formula	symmetry	functional	result
triclinic Ni$_{2}$CuO$_{4}$	P-1, triclinic	r2SCAN+U+rVV10	largest atomic moment 1.02 μB; magnetisation 0.00 T; lead of parallel spins over the best other order -34 meV per magnetic atom
rhombohedral SnCaCl$_{6}$	R-3, rhombohedral	the RPA on the volume (on r2SCAN's orbitals)	volume by the RPA 25.64 Å³ per atom
Mg6ZnFe17O31N	P1	r²SCAN	bulk modulus 185 GPa
orthorhombic Pd$_{5}$Te$_{3}$	Pmmn, orthorhombic	r2SCAN+rVV10	density 9.56 g/cm³; energy above competing phases 61 meV/atom; cohesive energy 4.03 eV/atom; states at Fermi level 0.59 per eV per atom
rhombohedral CsGeBr3	R3m	HSE	calculated band gap 1.53 eV
Li2O	P-6	HSE	calculated least direct gap 7.01 eV
tetragonal TaSr$_{2}$P$_{2}$	P-42$_{1}$m, tetragonal	r²SCAN	density 5.53 g/cm³; energy above competing phases 185 meV/atom; cohesive energy 4.62 eV/atom; states at Fermi level 0.21 per eV per atom
cubic Zn$_{2}$N	Ia-3, cubic	r²SCAN	net moment 0.00 μB/atom